Computed values

W2RhCo (space group I4/mmm), Ru substituting for Co, 1 in 8 by HSEsol -> average DOS within approximately ±0.4 eV of the Fermi level 0.395 states/eV per atom
rhombohedral Bi (space group R-3m), substitutional tantalum, 1 out of 32 by DFT-PBEsol (remark: doubtful) -> average DOS within approximately ±0.4 eV of the Fermi level 0.467 states/eV per atom
Al2Ga6N5P3 (space group Cm), neutral interstitial gallium, 32-atom host supercell by DFT-r2SCAN -> average DOS within approximately ±0.4 eV of the Fermi level 0.126 states/eV per atom
InZnAg (space group P3m1) by DFT-HSE06 -> average DOS within approximately ±0.4 eV of the Fermi level 0.305 states/eV per atom
Al3Pt5 (space group Pbam), arsenic at the aluminum position (next to 2 Al and 10 Pt), 1 out of 12 by r2SCAN+rVV10 -> average DOS within approximately ±0.4 eV of the Fermi level 0.313 states/eV per atom
A15 PdV3 by DFT (LDA) -> average DOS within approximately ±0.4 eV of the Fermi level 1.369 states/eV per atom
A15 IrMo3, lanthanum at the molybdenum position, 1 out of 24 by DFT-HSE06 -> average DOS within approximately ±0.4 eV of the Fermi level 0.882 states/eV per atom
Al5CoSc3 (space group Amm2), nickel at the cobalt position, 1 out of 4 by HSEsol -> average DOS within approximately ±0.4 eV of the Fermi level 0.330 states/eV per atom
WTa15 (space group Pm-3m), zirconium at the tantalum position (site 1 of 4), 1 out of 30 by DFT-r2SCAN -> average DOS within approximately ±0.4 eV of the Fermi level 1.223 states/eV per atom
Ta2Mo (space group P-3m1), Zr substituting for Ta (next to 6 Mo and 2 Ta), 1 in 24 by SCAN+rVV10 -> average DOS within approximately ±0.4 eV of the Fermi level 0.983 states/eV per atom
Al7Ag (space group R-3m), gallium at the aluminum position (site 1 of 4), 1 out of 28 by DFT-HSE06 -> average DOS within approximately ±0.4 eV of the Fermi level 0.318 states/eV per atom
V3S4 (space group P6_3/m), iodine at the sulfur position (4-fold site), 1 out of 16 by DFT-PBEsol -> average DOS within approximately ±0.4 eV of the Fermi level 0.568 states/eV per atom